First-principles data

At the DFT-r2SCAN level, Li₃Sn in Fm3̄m, #225 shows a formation energy of -0.42 eV per atom.